Calculated properties

We ran PET-OMat-S (machine-learned potential) on Ta4NbV3Fe4 (space group P2/m) and found that its lowest optical phonon at the zone centre (negative if imaginary) is 78.83 cm⁻¹.
We ran DFT-PBEsol on monoclinic Cu2Mo5 (space group C2/m, monoclinic) and found that its lowest optical phonon at the zone centre (negative if imaginary) is -89.65 cm⁻¹.
We ran GFN1-xTB (tight binding) on tetragonal AgPd8 (space group I4/mmm, tetragonal) and found that its lowest optical phonon at the zone centre (negative if imaginary) is 95.40 cm⁻¹.
We ran SevenNet-0 (machine-learned potential) on SrGeH6 (space group Fm-3m) and found that its lowest optical phonon at the zone centre (negative if imaginary) is -249.5 cm⁻¹.
When tetragonal PdAgCo4 (space group P4/mmm, tetragonal) is calculated with EAM (force field), the lowest optical phonon at the zone centre (negative if imaginary) is 79.35 cm⁻¹.
When monoclinic IrTl4S4 (space group C2/m, monoclinic) is calculated with DFT-r2SCAN, the lowest optical phonon at the zone centre (negative if imaginary) is 21.38 cm⁻¹.
We ran DFT-PBEsol on hexagonal Ag6La2Ca (space group P6/mmm, hexagonal) and found that its lowest optical phonon at the zone centre (negative if imaginary) is 64.22 cm⁻¹.
When monoclinic GaSr2Se4 (space group P21/c, monoclinic) is calculated with DFT-PBEsol, the lowest optical phonon at the zone centre (negative if imaginary) is 24.18 cm⁻¹.
When tetragonal CsIF (space group I4/mmm, tetragonal) is calculated with PET-MAD-S 1.6 (machine-learned potential), the lowest optical phonon at the zone centre (negative if imaginary) is 24.72 cm⁻¹.
We ran PET-OMat-S (machine-learned potential) on hexagonal VTaSi (space group P-62m, hexagonal) and found that its lowest optical phonon at the zone centre (negative if imaginary) is 94.56 cm⁻¹.
We ran DFT-PBEsol on cubic Mn8N (space group Fm-3m, cubic) (remark: doubtful) and found that its lowest optical phonon at the zone centre (negative if imaginary) is 117.9 cm⁻¹.
When hexagonal Cu3Ta (space group P63/mmc, hexagonal) is calculated with EAM (force field), the lowest optical phonon at the zone centre (negative if imaginary) is 76.27 cm⁻¹.
Experiment gives KO3Br (trigonal, R3m) a refractive index of 1.599 (at 589 nm, along c). We ran DFT-PBEsol on KO3Br (space group P21/m) and found that its lowest optical phonon at the zone centre (negative if imaginary) is 45.23 cm⁻¹, its mean electronic relative permittivity is 2.605 and its long-wavelength refractive index (mean over directions) is 1.614.
We ran DFT (LDA) on tetragonal GaLa3 (space group P4/mmm, tetragonal) and found that its lowest optical phonon at the zone centre (negative if imaginary) is 38.95 cm⁻¹.
We ran DFT-PBEsol on orthorhombic CuNa2Br4 (space group Cmmm, orthorhombic) and found that its lowest optical phonon at the zone centre (negative if imaginary) is -54.70 cm⁻¹.
We ran PET-MAD-S 1.6 (machine-learned potential) on V3Zn2 (space group I4/mmm) and found that its lowest optical phonon at the zone centre (negative if imaginary) is 87.83 cm⁻¹.